Computed values

DFT-HSE06 gives the (10-10) Sc4PdCu2Ga surface [R-3m, No. 166] (film thickness 4.0 Å) (remark: doubtful: it includes the strain energy of another functional's geometry) a surface energy of 1.51 J/m2.
HSE12s predicts that a neutral Zn-on-Sc antisite in MgSc2Zn [P4/mmm] (32-atom cell) has a density of states within about 0.4 eV of the Fermi level of 0.652 states/eV per atom.
DFT-HSE06 gives ScNbC2 [P6_3/mmc, No. 194] a density of states within about 0.2 eV of the Fermi level of 0.139 states/eV per atom.
DFT-r2SCAN gives Y2Sc4As3Te3 [P-1, No. 2] a formation energy of -1.60 eV/atom.
r2SCAN+SOC predicts that the (11-20) V4N2PAs surface [P-6m2, No. 187] (film thickness 6.0 Å) (remark: doubtful: it includes the strain energy of another functional's geometry) has a surface energy of 1.69 J/m2.
r2SCAN+D3(BJ)-ATM predicts that an oxygen-for-nitrogen substitution (3-fold site) in zirconium(IV) nitride [R-3m, No. 166] (substitution level 1/28) has a calculated widest gap near the Fermi level of 1.415 eV and a calculated gap between filled and empty levels of 0.000 eV. In the lab, undoped Zr3N4 (cubic (c-Zr3N4), I-43d) shows a band gap of 1.6 eV.
r2SCAN+SOC predicts that a sheet of TaMo3S4Se4 (remark: doubtful) has a work function of 5.57 eV.
DFT-PBEsol predicts that the (100) Cs2TiClBr5 surface [I4mm, No. 107] (film thickness 7.5 Å) has a calculated band gap of 1.73 eV.